Simulation summary

Within HSE06, O20 Pb2 Sn1 Ti7 (Cmm2) is found to have a computed band-gap energy of 2.52 eV.
As1 La2 (I4/mmm) was studied in PBE, where its ρ_calc equals 6.74 g/cm3, its E_compound − E_competing phases equals 61 meV per atom, its cohesive energy equals 4.80 eV atom⁻¹ and its DOS at the Fermi level equals 1.36 per eV per atom.
Within r2SCAN, a H interstitial (Hᵢ) in Si4 V1 W1 (F222) is found to have a binding energy of a single interstitial H atom of -1.34 eV, a ΔV_rel(H_i) of 2.6 Å³ and a net spin moment change of the simulation cell after inserting one hydrogen atom of -0.42 μB.
Within r2SCAN, Ba1 Be4 Si3 (P4/mmm) is found to have a cell volume per atom of 16.7 A^3/atom.
hexagonal 4H-SiC with Al at a doping level of 10^20.68 cm⁻³ (growth conditions: 2200 °C, anion share 1) was studied in r2SCAN, where its log10 of the free hole concentration p in cm⁻³ equals 20.68, its decimal logarithm of the compensation charge density in cm⁻³ equals 17.24 and its dopant supersaturation equals 0.0285 eV.
N2 Ti1 Zr1 (R3̄m) was studied in r2SCAN, where its cell volume per atom equals 10.8 A^3/atom.
Within r2SCAN+rVV10, the (213̄0) face of Ba1 Pt1 (P6₃/mmc) is found to have a specific surface energy of 0.83 J m⁻².
SnS doped to 10^19.82 cm⁻³ with sodium, grown at 295 °C in 10^−2.5 bar of hydrogen with the anion chemical potential a fraction 1 of the way from the anion-poor to the anion-rich limit, and subsequently annealed at 275 °C was studied in r2SCAN (remark: hydrogen from H2 or its compound with the anion, whichever gives it the lower chemical potential), where its log10 of the free hole concentration p in cm⁻³ equals 19.83, its acceptor ionization energy equals 0.00141 eV, its log₁₀ of the solubility C_sol in cm⁻³ equals 20.08 and its dopant supersaturation equals -0.0793 eV.
Within r2SCAN, B2 Ba1 Ir2 (I4/mmm) is found to have a ρ_calc of 10.16 g/cm3, an E_compound − E_competing phases of -46 meV per atom, a cohesive energy of 6.34 eV atom⁻¹ and a DOS at the Fermi level of 0.23 per eV per atom.
Al2O3: α-Al2O3 with 1 O and 1 H added, in charge state −1, structure 926ec9 was studied in PBEsol, where its total energy change from the initial state equals -0.34 eV.
La1 Ru1 (Pm3̄m) was studied in r2SCAN, where its computed band-gap energy equals 0.00 eV.
Within r2SCAN+rVV10, half-Heusler ZrIrAs is found to have a formation energy from the elements of -1.04 eV atom⁻¹.